First-principles data

- Al$_2$GaN$_4$Sc in Cmmm, neutral point defect Al$_{Ga}$, supercell of 32 atoms: DFT (PBEsol) computed maximum gap around the Fermi energy 1.980 eV, computed electronic gap between occupied and empty levels 1.980 eV